{"formula": "bare, unpassivated (110) RuAl", "case": "surface Ru atom (bonded to 6 Al and 4 Ru, and to C and O of the adsorbate; 0.1 Å above the adsorbate-free surface's top heavy atom; one of 3 alike) beside intact adsorbed dicobalt hexacarbonyl tert-butylacetylene, coverage 1.00 per nm²", "xc": "r²SCAN+rVV10", "remark": "at best metastable, as a reacted form is lower", "minimum bond distance r_min(Ru–Al) [Å]": 2.54, "maximum Ru–Al bond length [Å]": 2.66, "length of the shortest ruthenium–ruthenium bond [Å]": 2.92, "longest Ru-Ru bond distance [Å]": 3.07, "surface–adsorbate Ru–C bond length [Å]": 2.18, "surface–adsorbate Ru–O bond length [Å]": 2.24}